First-principles data

| Crystal | Space group | System | Theory | Remark | Result |
|---|---|---|---|---|---|
| Al₅GaN₃As₃ | P3m1 | neutral antisite Al on the As sublattice (AlAs) (next to 1 Al and 3 Ga), 48 atoms per supercell | DFT-PBEsol | - | N(E) within ~0.4 eV of EF 0.112 states/eV per atom |
| Ti₃SrBa₂O₉ | Amm2 | neutral O monovacancy (VO) (site 1 of 6), 30 atoms per supercell | DFT (r2SCAN) | - | theoretical widest gap in the density of states around EF 2.330 eV; theoretical HOMO-LUMO gap 0.000 eV |
| GeSi₃O₈ | C2/m | Ag replacing Si (AgSi) (site 2 of 2), sublattice concentration 1/9 | DFT-PBEsol | - | net spin magnetisation per cell 1 μ_B; largest on-site spin moment 0.357 μ_B |
| Ge3AsP2 | - | sheet | revPBE | doubtful | IP 5.4 eV |